Computed values

According to HSE06+D3(BJ), C3H6N8 (P-1) ((001) biaxial strain, ε = +2%) has a calculated band gap of 5.4 eV.
At the optB88-vdW level, Y2Ga2Ge2N (I4/mmm) (remark: doubtful: it includes the strain energy of another functional's geometry) shows a formation energy of -0.6 eV per atom.
At the DFT (LDA) level, Sc2OS2 (P4/nmm) ((001) biaxial strain, ε = +3.6%) shows a volume of 17 Å³ per atom.
At the DFT (r2SCAN) level, CaMnSb2 (P4/nmm) ((001) biaxial strain, ε = +3%) shows a volume of 27 Å³ per atom.
At the optPBE-vdW level, S (sulfur) (I4/mmm) (at a pressure of 3 GPa) shows a density of states within about 0.2 eV of the Fermi level of 0.329 states/eV per atom and a mean Fermi velocity of 8.691 10⁵ m/s.
According to hybrid DFT (HSE06), VPd3 (P63/mmc) has a density of states within about 0.2 eV of the Fermi level of 0.516 states/eV per atom, a spin polarisation near the Fermi level of 54.14 % and a largest spin moment on one atom of 2.174 μB.
According to SevenNet-0 (machine-learned potential), KHF2 (P63/mmc) has an elastic constant C44 of 2.50 GPa, a Poisson's ratio (Hill average) of 0.391, a longitudinal speed of sound in a polycrystal of 3.680 km/s, a transverse speed of sound in a polycrystal of 1.558 km/s and an elastic Debye temperature of 200.6 K.
According to hybrid DFT (HSE06), NaGaS2 (I-42d) has a density of 2.822 g/cm³, a mean distance to the nearest neighbour of 2.406 Å, a lattice constant a of 6.288 Å and a mean distance from the Na site to its 4 nearest neighbours of 2.779 Å.
At the MACE-MPA-0 (machine-learned potential) level, ZrTa2CrC4 (R3m) shows a shear modulus (Hill average) of 180.1 GPa, a Young's modulus (Hill average) of 451.2 GPa, an elastic constant C11 of 532.6 GPa, an elastic constant C12 of 176.7 GPa, an elastic constant C13 of 195.4 GPa and an elastic constant C33 of 537.2 GPa.
At the DFT (r2SCAN) level, Mg3IrO6 (R-3) (remark: doubtful: a missing or small moment may come from starting with too little spin, or none) shows a formation energy of -2.0 eV per atom.
At the DFT-PBEsol level, W2Ir3Zn (P4/mmm) shows a formation energy of -0.3 eV per atom.
According to r2SCAN-L, Cd4HgSe2Te3 (R3m) (+3.6% [11-20] uniaxial strain) has a calculated smallest direct gap of 0.182 eV.
According to DFT-PBEsol, C10H8I2N2Ni (C2/c) (on the lattice of C10H8I2N2Pt) (remark: doubtful) has a mean electron effective mass of 3.43 electron masses.
According to DFT-PBEsol, NbCu7 (Fm-3m) ((001) biaxial strain, ε = -0.8%) has a volume of 12 Å³ per atom.
According to rigid-ion Morse (force field), Ba2SrTi3O9 (Amm2) (remark: doubtful; without LO-TO splitting) has a highest zone-center phonon frequency of 695 cm⁻¹.
According to DFT-PBEsol, LiVPtHg (F-43m) has a hole mass (harmonic mean over directions) of 0.264 m_e, a shear modulus (Hill average) of 35.54 GPa, a Young's modulus (Hill average) of 98.86 GPa, an elastic constant C11 of 168.2 GPa and an elastic constant C12 of 141.9 GPa.
At the SevenNet-0 (machine-learned potential) level, Fe8Mn3Pt2Ni3 (Amm2) (remark: doubtful: it relaxed to a cell whose proportions differ from the given one's by over 8%) shows a formation energy of 0.0 eV per atom.
At the hybrid DFT (HSE06) level, KTlCdHfS4 (I222) shows a volume of 26 Å³ per atom.
At the r2SCAN+D4 level, CS14 (R-3m) shows a mean electron effective mass of 0.58 electron masses.
At the DFT (r2SCAN) level, In2GaAlN4 (Amm2) (+0.5% uniaxial strain along [100]) shows a median energy of the optical transitions of 6.648 eV, an energy relative to the unstrained cell of 0.191 meV/atom and a uniaxial stress, positive in tension of 1.093 GPa.
At the SevenNet-0+D3(BJ) (machine-learned potential) level, Ga4Al4Te3SeS4 (P3m1) (-4.5% [11-20] uniaxial strain) shows a volume of 24 Å³ per atom.
According to hybrid DFT (HSE06), La2NiAlO6 (R-3) (ferromagnetic (10-10) planes stacked antiferromagnetically) has a largest spin moment on one atom of 0.912 μB.
At the DFT (LDA) level, HfS (hafnium monosulfide) (P63/mmc) shows a calculated band gap of 0.0 eV.
At the DFT (LDA) level, Ta5Ag3 (C2/m) (keeping the Mo5Ag3 lattice) shows a density of states within about 0.2 eV of the Fermi level of 0.774 states/eV per atom.
At the DFT (r2SCAN) level, SnSi3C2Ge2 (Cm) shows a volume of 16 Å³ per atom.
According to HSE12s, SrZrSe3 (strontium zirconium selenide) (Pnma) (-1% [001] uniaxial strain) has a calculated smallest direct gap of 0.894 eV.
According to DFT-PBEsol, FeIr4In3 (P4/mmm) ((001) biaxial strain, ε = +2.4%) (remark: doubtful) has a magnetocrystalline anisotropy (positive for an easy axis) of 0.099 meV/atom and a magnetocrystalline anisotropy per volume (positive for an easy axis) of 0.995 MJ/m³.
According to SevenNet-l3i5 (machine-learned potential), Y2Mn3CrSi4 (P-4m2) has an elastic constant C44 of 56.27 GPa, a Poisson's ratio (Hill average) of 0.300, a longitudinal speed of sound in a polycrystal of 6.108 km/s, a transverse speed of sound in a polycrystal of 3.265 km/s and an elastic Debye temperature of 431.6 K.
According to DFT (r2SCAN), PbMoF6 (I4/m) has a largest spin moment on one atom of 1.264 μB.
At the DFT-PBEsol level, CrPtAl (P63/mmc) (remark: not the ground state) shows a formation energy of -0.4 eV per atom.
According to AM05, Li2InICl2 (I-42m) has a hole mass (harmonic mean over directions) of 1.233 m_e.
According to PET-OMAD-S (machine-learned potential), SrPt2SnGe (P4/nmm) (remark: without LO-TO splitting) has a highest zone-center phonon frequency of 222 cm⁻¹.